First-principles data

SevenNet-0 (machine-learned potential) gives the tantalum vanadium oxide Ta3VO8 [C222] (remark: doubtful: it relaxed to a cell whose proportions differ from the given one's by over 8%) a bulk modulus of 133 GPa.
DFT-PBE predicts that intermetallic AgCuNiSn [F-43m] has a bulk modulus of 116 GPa.
GFN1-xTB (tight binding) predicts that the indium gallium aluminum phosphide InGa2Al2P5 [Pm] has a bulk modulus of 71 GPa.
PET-OMat-S+D3(BJ) (machine-learned potential) gives the strontium aluminum indium nitride Sr6AlInN6 [P-6] a bulk modulus of 63 GPa.
PET-OMat-S (machine-learned potential) gives the platinum cobalt nickel silicide Pt6CoNiSi8 [Cm] a bulk modulus of 175 GPa.
DFT-r2SCAN predicts that cubic SnP has a bulk modulus of 82 GPa.
DFT (LDA) gives SnPb3SSe2Te [Pmmm] a bulk modulus of 58 GPa.
DFT-PBEsol gives Sc4InN5 [I4/mmm] a bulk modulus of 205 GPa.